According to HISS, a •C≡C3 dangling-bond defect centered on a top-layer Si site near the SiO$_2$/4H-SiC{0001} interface (model 4) (0.9 Å into the 4H-SiC from interface 1, the Si face, (0001), of 4H-SiC against SiO2, total charge +1, reaction: C-H → bare C + H in a nearby bond) (remark: one path at one site in one model; the bonds that change differ from those named; more than one step, with one saddle converged; the same calculation in HSE06 missed its lab check) has an energy of the transition state relative to the neutral passivated site alone and a hole at the valence edge of 4H-SiC of 1.92 eV.